formula	case	method	remark	harmonic vibrational frequency [cm-1]
(101) surface of α-cristobalite SiO₂ with 4.9 Q³ silanols/nm²	band of the O-H stretch of weakly hydrogen-bonded OH bonded to Hf and Si (mixed with the O-H stretch of hydrogen-bonded OH bonded to Si; one mode per cell) at the reacting site after the step O-HfCl3* + HCOOH → O-HfCl2(O2CH)* + HCl (earlier: HfCl4 binds at O-H and loses Cl as HCl), supercell cross-section 1.6 nm²	rev-vdW-DF2	such values missed their lab check in r2SCAN+rVV10; the product may have lower forms	3468